Calculated properties

Si: the Si(001) surface with 1 B, 1 Cl and 3 H added, and 1 Si removed, structure 056d23 by DFT (r2SCAN) → energy from the start -4.15 eV